{"formula": "SrLa2Zn3Sn3", "sg": "P6_3/mcm", "xc": "DFT (r2SCAN)", "average volume per atom [A^3/atom]": 26.9}
{"formula": "V4NiP", "sg": "P4/mcc", "xc": "DFT (r2SCAN)", "net magnetic moment μ [μB/atom]": 0.33}